compound	space group	functional	theoretical excess of the least direct gap over the band gap, by the optimally tuned hybrid [eV]
In₂N₄W	Fd-3m	an optimally tuned hybrid (PBE-based, with a spin-orbit correction)	0.59
Ag₂SiTe₄Zn	I-4	an optimally tuned hybrid (PBE-based, with a spin-orbit correction)	0.00
Cu₃LiRe₆S₈Te₃	R-3c	an optimally tuned hybrid (PBE-based, with a spin-orbit correction)	0.02
CaF₃In	R3m	an optimally tuned hybrid (PBE-based, with a spin-orbit correction)	0.49
Zn7O6S	P63	an optimally tuned hybrid (PBE-based, with a spin-orbit correction)	0.00
CsF₂NbO₂	Pc	an optimally tuned hybrid (PBE-based, with a spin-orbit correction)	0.16
BeGeP₂	I-42d	an optimally tuned hybrid (PBE-based, with a spin-orbit correction)	0.33
RbLaIn4I8	I-4	an optimally tuned hybrid (PBE-based, with a spin-orbit correction)	0.20
dolomite-type B₂BaO₆Ti	R-3	an optimally tuned hybrid (PBE-based, with a spin-orbit correction)	0.00